Calculated properties

According to r2SCAN meta-GGA, Li at the Mo Σ3 (111) symmetric tilt GB with [11̄0] tilt axis (bcc) (Mo substitutional site, 1.9 Å off the boundary plane, 1 solute/0.69 nm²) (remark: this method missed its lab check) has a ΔE_seg (bulk Mo substitutional reference, negative = exothermic segregation) of -0.18 eV.